Within r²SCAN on HSE06 geometries, V_O–H_i in A-La2O3 (charge -3, spin 1, on the O site with 4 La at a mean 2.39 Å, about C3v symmetry, nucleus: La with 7 O at 2.36 to 2.87 Å and 1 H at 2.38 Å, 3.76 Å from the atom with the most spin) (remark: hardly checked against measurements for such a metal; not fully relaxed; the orbital term is left out, and may be large; the isotropic part lacks core polarization) is found to have an isotropic hyperfine constant a_iso of ¹³⁹La of -9.36 MHz and an anisotropic ¹³⁹La hyperfine coupling constant b (A∥ = a + 2b) of -0.30 MHz.